First-principles data

With DFT-HSE06, we obtain for Ti4InSnC2 (P-6m2) (remark: doubtful: it includes the strain energy of another functional's geometry) a formation energy of -0.83 eV/atom.
Calculations on Au1 Cu2 Pd1 Sn2 (Imma, orthorhombic) with OFR2 (remark: doubtful: it includes the strain energy of another functional's geometry) yield a formation energy of -0.14 eV/atom.